DFT results

Formula & System & Theory & Remark & Result \\
\hline
bare Cu(111) & reaction C6H13S* → C6H13* + S* at a full inhibitor layer of hexanethiol (bound by HexSH → C6H13S* + ½ H2; 6.1 per nm²), 1.48 nm² cell & RPBE//r2SCAN+rVV10 & r2SCAN+rVV10 missed its lab check on layers' densities and losses; the products may lie far above their lowest places & reaction energy (to the adsorbed products) 1.48 eV \\
methylated amorphous SiO2 with 2.8 Si-CH3/nm² and 1.4 OH/nm² (model of SiOCH) & reaction O-H* + SiMe2(nOct)(NMe2) → O-SiMe2(nOct)* + HNMe2 (SiMe2(nOct)(NMe2) = (dimethylamino)dimethyl(octyl)silane), lateral cell area: 2.90 nm² & rev-vdW-DF2//r2SCAN+rVV10 & not checked against measurements; one patch of a glass that a learned potential made; the slab may have a lower form & reaction energy (from the separated reactants to the adsorbed products) -1.45 eV; reaction energy (from the separated reactants to the separated products) -1.10 eV; desorption energy of the gaseous product 0.35 eV \\
bare W(110) & reaction [C2H5S]* + HfCl4 → Cl* + [C2H5S]HfCl3* at a full inhibitor layer of diethyl sulfide (bound by Et2S → C2H5S* + C2H5*; 2.7 per nm²), 1.48 nm² cell & r2SCAN+rVV10 & not checked against measurements; the separated products may be too high & reaction energy (from the separated reactants to the separated products) 1.66 eV \\
the reaction CHOH* → HCO* + H* on Co/Si-terminated CoSi2(110) & - & optB88-vdW//rev-vdW-DF2 & not checked against measurements & reaction energy (each species adsorbed separately) -0.40 eV \\
a-Al2O3 slab with 7.2 surface OH per nm² & reaction benzaldehyde → benzaldehyde* (bound by its C and its O), lateral cell area: 1.11 nm² & HSE06-D3(BJ)//r2SCAN+rVV10 & not checked against measurements; one patch of a glass that a learned potential made; the product is barely a minimum; the slab has a lower form & reaction energy (from the separated reactants to the adsorbed products) -0.38 eV \\
surface reaction MoO2(CH3)Br(ads) + H(ads) → MoO2Br(ads) + CH4(ads) on Mo(110) & - & RPBE//rev-vdW-DF2 & this method puts whole depositions too far uphill & reaction energy (each species adsorbed separately) 0.01 eV \\
the reaction SiH3SiH* → SiH3* + SiH* on Si-terminated MnP-type RhSi(011) (axes b < a < c) & - & RPBE//rev-vdW-DF2 & not checked against measurements & reaction energy (each species adsorbed separately) -0.42 eV \\
hydrogenated amorphous silicon carbonitride (a-SiCN:H, 39 at.% H, Si36N22C28H54 cell) & reaction Si-C + NH3 → Si-NH2 + H-C of one molecule with one Si-C bond, single site chosen for a low-energy transition state: bond length 1.92 Å, Si under attack with 2 N and 2 C neighbors, departing C with 1 H and 3 Si neighbors and angles to the bond of 93°, 102° and 146° & r2SCAN on r2SCAN+rVV10 geometries & the same calculation in r2SCAN+rVV10 missed its lab check on reaction energies; the glass is a bond-switching model & reaction energy (from the free gas and the empty glass, negative if favourable) -0.36 eV \\
Si(100)-2×1:H, with a single H on every dimer atom & reaction Si-H* + aniline → Si-NHPh* + H2, lateral cell area: 1.18 nm² & optB88-vdW//r2SCAN+rVV10 & not checked against measurements & reaction energy (from the separated reactants to the adsorbed products) -0.57 eV; reaction energy (from the separated reactants to the separated products) -0.48 eV; desorption energy of the gaseous product 0.09 eV \\
Si0.5Ge0.5(100)-(2×1), with one H on each dimer atom & etch step (*Si)2(*SiH)GeH + F2(g) → (*Si)2GeHF + *SiHF (F2 breaking the Ge-Si dimer bond), at a site where one Ge atom starts bonded to H at 1.54, Si at 2.40, Si at 2.41, Si at 2.44 Å, 1.22 nm² cell & RPBE//r2SCAN+rVV10 & not checked against measurements; one random arrangement of the alloy & reaction energy (from the separated reactants to the product) -6.18 eV; reaction energy (from the separated reactants to the product, at the best site found) -6.31 eV \\
reaction Ru(dmbd)(CO)3* + O* → Ru(CH3C(CH2)C(CH2)CH2)(CO)3* + OH* on Ru(10-15) & dmbd: 2,3-dimethylbutadiene & RPBE//rev-vdW-DF2 & this method puts whole depositions too far uphill & reaction energy (each species adsorbed separately) 0.03 eV \\
surface dissociation step CH3CCH2* + * → CH2CCH2* + H* on Ni/Si-terminated NiSi(111) & - & r2SCAN+rVV10//rev-vdW-DF2 & not checked against measurements & reaction energy (each species adsorbed separately) 0.19 eV \\
the reaction MoCl2* → MoCl* + Cl* on Mo/Si-terminated tetragonal MoSi2(110) & - & r2SCAN+rVV10//rev-vdW-DF2 & this method puts whole depositions too far uphill & reaction energy (each species adsorbed separately) 0.88 eV \\
reaction Ni(Cp)* → Ni* + (Cp)* on Ni-terminated δ-Ni2Si(100) (axes b < a < c) & - & optB88-vdW//rev-vdW-DF2 & this method puts whole depositions too far uphill & reaction energy (each species adsorbed separately) 0.32 eV \\
reaction SiC* → C* + Si* on Si-terminated TaSi2(10-12) & - & rev-vdW-DF2 & not checked against measurements; the surface itself rearranges & reaction energy (each species adsorbed separately) 0.96 eV \\
IrF2* + H* → IrF* + HF* on IrAl(110) (Al/Ir termination) & - & rev-vdW-DF2 & this method puts whole depositions too far uphill & reaction energy (each species adsorbed separately) 0.51 eV \\
loss of one H atom from adsorbed SiH2F2 to the surface, forming SiHF2* and H*, on Si-terminated NbSi2(10-12) & - & r2SCAN+rVV10//rev-vdW-DF2 & not checked against measurements & reaction energy (each species adsorbed separately) -0.31 eV \\
reaction C2* → 2 C* on Ru/Si-terminated CsCl-type RuSi(110) & - & optB88-vdW//rev-vdW-DF2 & not checked against measurements & reaction energy (each species adsorbed separately) 0.14 eV \\
Ti(cyclo[CCHCHCHCHCH])* → Ti* + cyclo[CCHCHCHCHCH]* on Al-terminated Al3Ti(110) & - & rev-vdW-DF2 & this method puts whole depositions too far uphill & reaction energy (each species adsorbed separately) 1.56 eV \\
Sc(C2H5)Br2* + H* → ScBr2* + C2H6* on Al3Sc(111) (Al/Sc termination) & - & RPBE//rev-vdW-DF2 & this method puts whole depositions too far uphill & reaction energy (each species adsorbed separately) -0.35 eV \\
the reaction SiF3* → SiF2* + F* on Ir(111) & - & rev-vdW-DF2 & not checked against measurements & reaction energy (each species adsorbed separately) 1.13 eV \\
a-Si3N4 with 4.3 NH2/nm² and 4.3 NH/nm² & reaction [C5H7O2]* + Mo(PhEt)2 → [C5H7O2]Mo(PhEt)* + PhEt (Mo(PhEt)2 = bis(ethylbenzene)molybdenum) at a full inhibitor layer of acetylacetone (enol) (bound by Hacac + NH2* → C5H7O2* + NH3; 3.4 per nm²), lateral cell area: 1.16 nm² & rev-vdW-DF2//r2SCAN+rVV10 & not checked against measurements; its edge-sharing tetrahedra may be unusually reactive; its electronic state is in doubt; one patch of a glass that a learned potential made; the slab has a lower form & reaction energy (from the separated reactants to the separated products) 1.32 eV \\
hydroxylated monoclinic ZrO2(-111), with 4.5 bridging OH per nm² & reaction [C2H5O]* + Hf(NMe2)4 → NMe2* + [C2H5O]Hf(NMe2)3 (Hf(NMe2)4 = tetrakis(dimethylamido)hafnium) at a full inhibitor layer of ethanol (bound by EtOH + OH* → C2H5O* + H2O; 4.5 per nm²), 1.33 nm² cell & HSE06-D3(BJ)//r2SCAN+rVV10 & not checked against measurements; other bonds change too & reaction energy (from the separated reactants to the adsorbed products) 0.00 eV; reaction energy (from the separated reactants to the separated products) 0.49 eV \\
decomposition of HfNI* to HfN* and I* on the Hf/N-terminated (100) surface of HfN & - & RPBE//rev-vdW-DF2 & this method puts whole depositions too far uphill; the program warned about an electronic state & reaction energy (each species adsorbed separately) 0.22 eV \\